- CdIrTe2Cl [Pca21]: r2SCAN+rVV10 magnetization M 0.00 Bohr magnetons per atom
- K3SbTe3 [P213]: HSEsol magnetization M 0.00 Bohr magnetons per atom
- B2 ZrPd: DFT (r2SCAN) magnetization M 0.00 Bohr magnetons per atom
- Sc6NiSi3 [P21/m]: DFT-PBE magnetization M 0.00 Bohr magnetons per atom
- ThFe4Al8 [I4/mmm]: DFT (r2SCAN) magnetization M 0.00 Bohr magnetons per atom
- Tl2Co3O8 [R-3m]: DFT (r2SCAN) (remark: the magnetic order is undecided) magnetization M 0.08 Bohr magnetons per atom
- ordered K0.5Na0.5OsO3 [Imma]: DFT (r2SCAN) magnetization M 0.01 Bohr magnetons per atom
- Mn11ZrSi16O48 [C222]: r2SCAN+U+rVV10 (remark: the magnetic order is undecided) magnetization M 0.64 Bohr magnetons per atom
- CrRuO4 [I41md]: DFT (r2SCAN) magnetization M 0.00 Bohr magnetons per atom
- CsCuMgF6 [Imma]: DFT-PBE magnetization M 0.00 Bohr magnetons per atom
- ThAsSe [P4/nmm]: r2SCAN+rVV10 magnetization M 0.00 Bohr magnetons per atom
- SrCuIO6 [R3]: r2SCAN+rVV10 (remark: the magnetic order is undecided) magnetization M 0.22 Bohr magnetons per atom
- bonshtedtite (sodium iron carbonophosphate): r2SCAN+U magnetization M 0.00 Bohr magnetons per atom
- Ba2Bi3F13 [I4mm]: DFT (r2SCAN) magnetization M 0.00 Bohr magnetons per atom
- Ra3IBr5 [Imm2]: r2SCAN+rVV10 magnetization M 0.00 Bohr magnetons per atom
- calcium sulfite (CaSO3) [Pnma]: DFT-PBE magnetization M 0.00 Bohr magnetons per atom
- K2MnO2 [Ibam]: DFT (r2SCAN) magnetization M 0.00 Bohr magnetons per atom
- Na2Be5As4 [Cm]: DFT-PBE magnetization M 0.00 Bohr magnetons per atom
- Ta10O7 [I4/mmm]: DFT-PBE magnetization M 0.00 Bohr magnetons per atom
- SrRh6Bi4 [P-6m2]: DFT (r2SCAN) magnetization M 0.00 Bohr magnetons per atom
- Ba2AcNbO6 [Fm-3m]: DFT-PBEsol magnetization M 0.00 Bohr magnetons per atom
- LiCa2Zn [Fm-3m]: DFT (LDA) magnetization M 0.00 Bohr magnetons per atom
- KLaSiS4 [P21]: HSEsol magnetization M 0.00 Bohr magnetons per atom
- SiAs2O6F2 [P-3]: r2SCAN+rVV10 magnetization M 0.00 Bohr magnetons per atom
- calcium zinc oxysulfide (CaZnOS) [P63mc]: hybrid DFT (HSE06) magnetization M 0.00 Bohr magnetons per atom
- PbLaO2Cl [Cmcm]: r2SCANh magnetization M 0.00 Bohr magnetons per atom
- TlFeSbBr6 [P-1]: r2SCAN+rVV10 (remark: the magnetic order is undecided) magnetization M 0.44 Bohr magnetons per atom
- KHfReO6 [Ima2]: DFT (r2SCAN) magnetization M 0.00 Bohr magnetons per atom
- Be6Al2O9 [Cm]: r2SCAN+U magnetization M 0.00 Bohr magnetons per atom
- vanadium oxyhydroxide (VO(OH)) [Pc]: r2SCANh magnetization M 0.00 Bohr magnetons per atom
- tetragonal YOF [P4/nmm]: r2SCAN0 magnetization M 0.00 Bohr magnetons per atom
- WMoOBr3Cl4 [P1]: r2SCAN+rVV10 magnetization M 0.30 Bohr magnetons per atom